Simulation summary

r2SCAN+rVV10 run on β-Si₃N₄(0001) surface terminated with 6.0 NH₂ and 6.0 NH per nm², band of the symmetric N-H stretch of weakly hydrogen-bonded NH2 bonded to Si (one mode per cell) at the reacting site after the step N-H* + SiMe2(NMe2)2 → N-SiMe(NMe2)2* + CH4, 1.5 nm² surface cell (remark: the product may have lower forms) finished: average bond length for the stretching mode = 1.014 Å, bond-projected interatomic force constant in Cartesian coordinates = 40.7 eV/Å², H-bond length d(H···N) = 2.24 Å
PBEsol on rescaled r2SCAN geometries run on Ru (space group P63/mmc), cleavage through a sheet of interstitial C in the (0001) plane, 3.95 C per nm² or 1 per 4 primitive cells of the plane, neutral cell, cut between atomic planes 2.13 Å apart (remark: not checked against measurements) finished: change in relaxed work of separation per C atom (bulk-to-surface segregation energy, negative if embrittling) = -1.57 eV, change in relaxed work of separation ΔW_sep/W_sep,0 relative to the pure crystal = -16.3 %, relaxed work of separation W_sep (both surfaces combined) = 5.12 J/m^2
RPA@PBEsol//r2SCAN+rVV10 run on EtOH adsorbed on bare α-Al2O3(0001), not dissociated, surface concentration 0.73E14 cm-2 finished: adsorption energy, negative when adsorption is favourable = -1.58 eV
ωB97X-D3(BJ) run on activated complex of the bimolecular gas-phase abstraction in which AlF₃ and CH₃ react to form AlF₂ and CH₃F, via the spin-doublet route finished: modulus of the imaginary frequency ω‡ = 838 cm^-1, Al–C distance for the extra bond between the two reactants = 2.69 Å, Mayer bond order (MBO) of the additional Al–C bond linking the reactants = 0.45, total Hirshfeld charge of the reactant 1 fragment = -0.25 e, N_α − N_β on the first reactant fragment = 0.71
PBE0-D3(BJ) run on gaseous SiMe3Cl finished: R(Si-C), central atom-ligand = 1.862 Å, R(Si-Cl), central atom-ligand = 2.082 Å, intrinsic atomic orbital (IAO) charge of the central Si atom = 1.21 e, QTAIM charge on the central Si = 2.86 e
r2SCAN+rVV10 run on free-standing HfO₂ slab (parent phase: antipolar orthorhombic Pbca, orientation: (011), cation layers: 5), indices in the a, b, c = 10.0, 5.2, 5.0 Å setting, adsorbate-free (remark: not checked against measurements; it may have no barrier to the lower form; only metastable) finished: mid-film cation–anion polar displacement (in-plane magnitude) = 0.052 Å, magnitude of the relative cation–anion displacement along the surface normal in the middle of the slab = 0.000 Å
detailed balance with unit sticking on r2SCAN+rVV10//rev-vdW-DF2 run on Si(CH3)3(N(C(CH3)(NCH(CH3)2))(CH(CH3)2)) adsorbed on Cu(111) (remark: the same calculation in rev-vdW-DF2 missed its lab check on binding energies) finished: log10(k_d/s⁻¹) for desorption at 200 °C = 6.6, log10(k_d/s⁻¹) for desorption at 300 °C = 8.5, log10(k_d/s⁻¹) for desorption at 400 °C = 9.8
a collision-limit estimate on r2SCAN-D4//PBE0-D3(BJ) run on gas-phase reaction AlEt → Al + Et (remark: not checked against measurements) finished: upper bound on log10(k∞/s⁻¹) at 200 °C = -10.3, upper bound on log10(k∞/s⁻¹) at 300 °C = -5.6, upper bound on log10(k∞/s⁻¹) at 400 °C = -2.3